Calculated properties

Calculations on the reaction Ru(EtCp)(NC4H4) → C11H12NRu* + H* (by C-H scission; Ru(EtCp)(NC4H4) = (ethylcyclopentadienyl)(pyrrolyl)ruthenium) on OH-terminated a-MoO3 (4.1 OH/nm²) as a model for molybdenum native oxide (1.46 nm² cell, gas at 10 Pa) with transition-state theory on r2SCAN+rVV10 (remark: this method missed its lab check on sticking probabilities; an upper limit; from a constrained structure, not a true saddle; its electronic state is in doubt; one patch of a glass that a learned potential made; with estimated vibrations) yield a log10 of the rate constant of the reaction from the adsorbed state in s⁻¹ (250 °C) of -14.3. Calculations on tris(methylcyclopentadienyl)yttrium adsorbed on a full inhibitor layer of (dimethylamino)trimethylsilane (bound by SiMe3(NMe2) + H* → SiC3H9* + C2H7N; 2.8 per nm²) on amorphous SiO2 with 4.1 OH per nm² (1.45 nm² cell, gas at 10 Pa) with transition-state theory on rev-vdW-DF2//r2SCAN+rVV10 (remark: not checked against measurements; one patch of a glass that a learned potential made; the slab has a lower form; with estimated vibrations) yield a log10 of the equilibrium fractional coverage by the intact molecule, ignoring reactions (250 °C) of -8.6. Calculations on HfCl4 adsorbed on a full inhibitor layer of aniline (bound by aniline → C6H6N* + H*; 1.7 per nm²), less one molecule per cell, on adsorbate-free amorphous HfO2 (1.19 nm² cell, gas at 10 Pa) with transition-state theory on rev-vdW-DF2//r2SCAN+rVV10 (remark: not checked against measurements; one patch of a glass that a learned potential made; the reference layer relaxed to a lower form; with estimated vibrations) yield a log10 of the equilibrium fractional coverage by the intact molecule, ignoring reactions (250 °C) of 0.0. Calculations on the reaction Mo(C6H6)(C6H6·H)* + H2 → MoH(C6H6)(C6H6·H)* + H* (with that H on an atom that held the fragment) on β-Si3N4(0001) with 6.0 OH and 6.0 NH per nm², carrying the product of O-H* + Mo(C6H6)2 → O-Mo(C6H6)(C6H6·H)* (1.50 nm² cell) with ωB97M-V//r2SCAN+rVV10 (remark: not checked against measurements; a product has no bond to the surface, and might desorb; other bonds change too; the slab has a lower form) yield a reaction energy (from the separated reactants to the adsorbed products) of -0.43 eV.